* the first transition state in the aqueous cleavage of the Sc-O bond of Sc(OH)F(H2O)-OSc(OH)2(H2O) (a cluster model of Sc2O3) by HCl, 3 further explicit waters, etchant at 1 mol/L, its parts already together, a path on which the metal first binds the new group; at this point: Sc-Cl forms: ωB97M-V/SMD//B3LYP-D4 Wiberg bond index of the Sc–O bond to the leaving group 0.43, WBI(Sc–Cl, forming) 0.19